| Compound | Space group | Case | Functional | Remark | Stored energy of the relaxed damage [eV] |
|---|---|---|---|---|---|
| InP (indium monophosphide) | #216 | phosphorus recoil atom, primary knock-on atom with 4 bonds to In, given 17.2 eV of kinetic energy roughly 3° from [110], 33° from head-on with a bonded neighbor, aimed 0.2 Å wide of the P atom 4.2 Å ahead, one 144-atom simulation at 0 K | DFT-r2SCAN | not checked against measurements | 5.38 |
| AlSb (aluminium antimonide) | #216 | aluminum recoil atom, 9.95 eV PKA bonded to 4 Sb, 144-atom supercell, 0 K, recoil along [0.27 -0.77 1], 48° from the direction to a bonded neighbor, impact parameter 1.1 Å relative to the Al atom 4.2 Å ahead, single trajectory | HSE06 on r²SCAN geometries | not checked against measurements | 4.93 |